Simulation summary

[r²SCAN+rVV10] Cs2HgO2(110) [I4/mmm]/AlNbO4(20-1) [C2/m] stack: work of separation = 0.884 J/m^2, d_min (film–substrate) = 2.01 Å, dipole-induced potential shift at the interface = -1.44 eV
[r²SCAN+rVV10] AuSn(10-10) [P6_3/mmc]/TaN(10-10) [P-6m2] stack: work of separation = 1.01 J/m^2, d_min (film–substrate) = 2.23 Å, contact potential difference V_CPD = -1.06 eV
[r²SCAN+rVV10] NaF(100) [Fm-3m]/Sr3SiO(010) [Pnma] stack: work of separation = 0.635 J/m^2, d_min (film–substrate) = 2.31 Å, dipole-induced potential shift at the interface = -0.520 eV
[r²SCAN+rVV10 with HSE06 band edges] LiBr(100) [Fm-3m]/CaMoO4(001) [I4_1/a] heterojunction: valence band lineup (LiBr measured from CaMoO4) = 1.65 eV, conduction band lineup (LiBr measured from CaMoO4) = 2.97 eV
[r²SCAN+rVV10] P63/mmc Mg(0001) on I4/mmm Mn2Au(110): work of separation = 2.03 J/m^2, d_min (film–substrate) = 2.62 Å, contact potential difference V_CPD = -0.829 eV
[r²SCAN+rVV10 with HSE06 band edges] RbF(100) [Fm-3m]/LiF(100) [Fm-3m] heterojunction: valence band lineup (RbF measured from LiF) = 0.755 eV, conduction band lineup (RbF measured from LiF) = -3.35 eV
[r²SCAN+rVV10 with HSE06 band edges] WSSe/PtTeSe vdW heterojunction (remark: this method failed a lab check: barrier for holes): valence band lineup (PtTeSe measured from WSSe) = -0.355 eV
[r²SCAN+rVV10] Fm-3m MgS(100) on R-3c InF3(10-14): work of separation = 1.13 J/m^2, d_min (film–substrate) = 1.88 Å, dipole-induced potential shift at the interface = -1.62 eV
[r²SCAN+rVV10] Rh(111) [Fm-3m]/Re(0001) [P6_3/mmc] stack: work of separation = 6.43 J/m^2, d_min (film–substrate) = 2.65 Å, contact potential difference V_CPD = 0.0605 eV
[r²SCAN+rVV10] PbS(100) [Fm-3m]/NdSe2(100) [P2_1/c] stack: work of separation = 0.863 J/m^2, d_min (film–substrate) = 2.82 Å, dipole-induced potential shift at the interface = -1.19 eV
[HSE06+SOC] junction between Ge and Si, coherently strained to (001)-oriented Si0.03125Ge0.96875: conduction band lineup (Si measured from Ge) = -0.764 eV, valence band lineup (Ge measured from Si) = 0.539 eV, calculated energy gap of Ge = 0.714 eV, calculated energy gap of Si = 0.489 eV; vs experimental value: the interface of Si with Ge: conduction band offset = 0.05 eV (in size, (001) face, Ge deposited by CVD on (001) Si, probably not pseudomorphic, reverse-bias capacitance), valence band offset = 0.4 eV (Ge's edge is the higher, inferred from common Al2O3 conduction band reference, not a direct heterojunction, internal photoemission)
[r²SCAN+rVV10] W(110)/monazite-structured LaPO4(010) (remark: this method failed a lab check: a work of adhesion's change between two substrates): work of separation = 0.970 J/m^2, work of adhesion (capped at twice the metal surface energy) = 0.973 J/m^2, θc = 139 °
[r2SCAN] BiScHf2O8 in Imm2: calculated minimum direct energy gap = 1.14 eV
[r²SCAN with HSE06 band edges] La/GaSb(110) interface (remark: this method failed a lab check: a barrier's change between two contacts on one III–V crystal; this method failed a lab check: a barrier's change between two nitrides or other such compounds on Si or Ge): electron injection barrier = 0.0598 eV, hole injection barrier = 0.478 eV
[r²SCAN+rVV10] CuAl2(110) [I4/mcm]/BAs(110) [F-43m] stack: d_min (film–substrate) = 2.06 Å, dipole-induced potential shift at the interface = -0.737 eV
[r²SCAN+rVV10 with HSE06 band edges] WSe2/PtSe2 vdW heterojunction (remark: this method failed a lab check: barrier for holes): valence band lineup (PtSe2 measured from WSe2) = -0.544 eV